Compound, Space group, System, Method, Volume [Å³/atom]
orthorhombic strontium orthogermanate (Sr₂GeO₄), Ama2, (010) in-plane biaxial strain of -1%, r2SCAN, 15.4
monoclinic MgPb₂Se₄Sn, P2/m, +1.5% [010] uniaxial strain, r2SCAN+rVV10+SOC, 26.3
tetragonal GaHf₂Sb₃, P4̄m2, under 6 GPa, HSE06, 20.9
trigonal Au₂LaP₂Sr, P3̄m1, -, PET-OMAD-S (machine-learned potential), 22.2